First-principles data

TaFe4Sn (F-43m) by r²SCAN → unscreened Drude plasma frequency ħω_p 1.52 eV, lowest plasmon energy 18.65 eV, solar absorptance of an opaque sample 40 %, luminous transmittance T_lum for a 10 nm thin film 17 %, interband ε2 averaged over 800–2500 nm 49
LaPdPb (P-62m) by r²SCAN → unscreened Drude plasma frequency ħω_p 2.18 eV, minimum unscreened ħω_p over polarizations 1.81 eV, lowest plasmon energy 12.39 eV, solar absorptance of an opaque sample 45 %, luminous transmittance T_lum for a 10 nm thin film 24 %, width of the energy range where the principal components of Re ε differ in sign 0.00 eV
V5GaB2 (I4/mcm) by r²SCAN → unscreened Drude plasma frequency ħω_p 2.48 eV, minimum unscreened ħω_p over polarizations 2.20 eV, lowest plasmon energy 21.17 eV, solar absorptance of an opaque sample 43 %, luminous transmittance T_lum for a 10 nm thin film 20 %, width of the energy range where the principal components of Re ε differ in sign 0.00 eV
Na2AgPbF6 (R3) by r²SCAN → unscreened Drude plasma frequency ħω_p 1.78 eV, minimum unscreened ħω_p over polarizations 1.70 eV, lowest plasmon energy 1.33 eV, threshold photon energy ħω_ib for interband absorption 0.43 eV, transparency window width above the plasmon energy 0.23 eV, solar absorptance of an opaque sample 78 %
Ti2P (Pnma) by r²SCAN → unscreened Drude plasma frequency ħω_p 2.97 eV, minimum unscreened ħω_p over polarizations 2.51 eV, lowest plasmon energy 19.65 eV, solar absorptance of an opaque sample 45 %, luminous transmittance T_lum for a 10 nm thin film 25 %, width of the energy range where the principal components of Re ε differ in sign 0.00 eV
TaMo4Si3 (I4/mcm) by r²SCAN → unscreened Drude plasma frequency ħω_p 3.37 eV, minimum unscreened ħω_p over polarizations 2.99 eV, lowest plasmon energy 21.91 eV, solar absorptance of an opaque sample 39 %, luminous transmittance T_lum for a 10 nm thin film 20 %, width of the energy range where the principal components of Re ε differ in sign 0.00 eV
CoPt4 (I4/mmm) by r²SCAN → unscreened Drude plasma frequency ħω_p 7.07 eV, minimum unscreened ħω_p over polarizations 5.48 eV, plasmonic FOM (−Re ε/Im ε) at 633 nm 0.79, solar absorptance of an opaque sample 24 %, luminous transmittance T_lum for a 10 nm thin film 18 %, width of the energy range where the principal components of Re ε differ in sign 0.00 eV
YCuAu4Zn2 (R-3m) by r²SCAN → unscreened Drude plasma frequency ħω_p 6.07 eV, minimum unscreened ħω_p over polarizations 4.25 eV, lowest plasmon energy 11.51 eV, plasmonic FOM (−Re ε/Im ε) at 633 nm 1.3, solar absorptance of an opaque sample 28 %, luminous transmittance T_lum for a 10 nm thin film 31 %
Sc2ZnAl3 (Pmm2) by r²SCAN → unscreened Drude plasma frequency ħω_p 4.34 eV, minimum unscreened ħω_p over polarizations 3.82 eV, lowest plasmon energy 14.75 eV, solar absorptance of an opaque sample 44 %, luminous transmittance T_lum for a 10 nm thin film 26 %, width of the energy range where the principal components of Re ε differ in sign 0.00 eV
Sr2ScPt4Ge3 (P-4m2) by r²SCAN → unscreened Drude plasma frequency ħω_p 3.58 eV, minimum unscreened ħω_p over polarizations 2.66 eV, lowest plasmon energy 13.99 eV, plasmonic FOM (−Re ε/Im ε) at 633 nm 0.21, solar absorptance of an opaque sample 45 %, luminous transmittance T_lum for a 10 nm thin film 43 %
TaMnAl2 (P4mm) by r²SCAN → unscreened Drude plasma frequency ħω_p 3.02 eV, minimum unscreened ħω_p over polarizations 2.42 eV, lowest plasmon energy 19.59 eV, solar absorptance of an opaque sample 48 %, luminous transmittance T_lum for a 10 nm thin film 15 %, width of the energy range where the principal components of Re ε differ in sign 0.00 eV
Pt8Zn2Sb (C2/m) by r²SCAN → unscreened Drude plasma frequency ħω_p 3.66 eV, minimum unscreened ħω_p over polarizations 3.38 eV, lowest plasmon energy 21.82 eV, plasmonic FOM (−Re ε/Im ε) at 633 nm 0.24, solar absorptance of an opaque sample 36 %, luminous transmittance T_lum for a 10 nm thin film 20 %